{"formula": "amorphous HfO2", "case": "substitutional copper impurity at the hafnium site (Cu_Hf), mean over sites, Fermi level at the valence band's top, against fcc Cu and hcp Hf", "xc": "DFT (r2SCAN)", "remark": "the same calculation in HSE06 failed its lab check; a learned potential made the glass", "defect formation energy (q = -1) [eV]": 11.49, "defect formation energy (q = -2) [eV]": 12.74, "defect formation energy (q = -3) [eV]": 15.51}
{"formula": "amorphous AlN", "case": "substitutional tellurium impurity at the aluminum site (Te_Al), mean over sites, Fermi level at the valence band's top, against trigonal Te and fcc Al", "xc": "DFT (r2SCAN)", "remark": "the same calculation in HSE06 failed its lab check in oxides; a learned potential made the glass", "defect formation energy (q = +3) [eV]": 5.86}
{"formula": "amorphous HfSiO4", "case": "interstitial silver atom (Ag_i), mean over sites, Fermi level at the valence band's top, against fcc Ag", "xc": "DFT (r2SCAN)", "remark": "the same calculation in HSE06 failed its lab check; a learned potential made the glass", "defect formation energy (q = +2) [eV]": -1.41, "defect formation energy (q = +1) [eV]": -1.50, "defect formation energy (q = 0) [eV]": 2.35, "defect formation energy (q = -1) [eV]": 5.72}
{"formula": "amorphous InGaZnO4", "case": "substitutional copper impurity at the indium site (Cu_In), mean over sites, Fermi level at the valence band's top, against fcc Cu and tetragonal In", "xc": "DFT (r2SCAN)", "remark": "the same calculation in HSE06 failed its lab check; a learned potential made the glass", "defect formation energy (q = 0) [eV]": 3.30, "defect formation energy (q = -1) [eV]": 4.12, "defect formation energy (q = -2) [eV]": 6.65}
{"formula": "amorphous LaAlO3", "case": "interstitial chlorine atom (Cl_i), mean over sites, Fermi level at the valence band's top, against Cl2 molecules", "xc": "hybrid DFT (HSE06)", "remark": "this method failed its lab check; a learned potential made the glass", "defect formation energy (q = 0) [eV]": 0.95, "defect formation energy (q = -1) [eV]": 2.01}